Compound & Symmetry & Case & Theory & Remark & Result \\
\hline
SbB5P6 & Cm, #8 & - & PET-OMAD-S (machine-learned potential) & - & lowest optical phonon at the zone centre (negative if imaginary) 71.80 cm⁻¹ \\
ordered Ge0.25Si0.75O2 & Cmmm, #65 & -0.5% (001) biaxial strain & PBEsol & - & lattice constant a 5.959 Å; lattice constant b 6.002 Å; lattice constant c 5.489 Å; density 4.819 g/cm³; mean distance to the nearest neighbour 1.784 Å; shortest distance from Ge to its first shell of neighbours 1.861 Å \\
ordered YScAl0.5In0.5P3 & P2/m, #10 & - & r²SCAN & - & volume 20.3 Å³ per atom \\
ordered Sc0.25In0.25Al0.5N & P1, #1 & P1 chemical order, 67% hetero-pairs & PBE & - & mean electron mass 0.30 electron masses \\
MoNb2 & P-3m1, #164 & - & PBEsol & - & volume 16.6 Å³ per atom \\
InMg2Mn & Fm-3m, #225 & - & MACE-MPA-0 (machine-learned potential) & without LO-TO splitting & top optical phonon 190 cm⁻¹ \\
Zn2Cd3Sn3O8 & C2 & - & PBEsol & - & energy of formation -1.14 eV per atom \\
VInO2 & Fd-3m, #227 & - & PBE+U & - & energy of formation -1.57 eV per atom \\
PbCu2GeO4 & P-3m1, #164 & - & PBE & - & volume 15.3 Å³ per atom \\
ordered W0.5Mo0.5S2 & P-6m2, #187 & -2% (0001) biaxial strain & LDA & without LO-TO splitting & top optical phonon 480 cm⁻¹ \\
CaAgGaSb2 & P3m1 & +2% biaxial strain in the (0001) plane, other dimensions held & PBEsol & - & density of states within about 0.2 eV of the Fermi level 0.288 states/eV per atom; energy relative to the unstrained cell 6.031 meV/atom; mean in-plane stress, positive in tension 1.896 GPa \\
PbLi3 & Fm-3m, #225 & - & PET-MAD-S 1.6 (machine-learned potential) & - & energy of formation -0.40 eV per atom \\
NiCu5Al2 & R-3m & -3% biaxial strain in the (11-20) plane & EAM (force field) & - & volume 12.6 Å³ per atom \\
Ga3As2Sb & Cm, #8 & - & r²SCAN & - & volume 24.7 Å³ per atom \\
PtTiHfSe6 & P3m1, #156 & +3% (0001) biaxial strain & vdW-DF & doubtful & density of states within about 0.2 eV of the Fermi level 0.223 states/eV per atom \\
TiSnPb2O6 & Pmm2, #25 & - & PBE & - & volume 14.9 Å³ per atom \\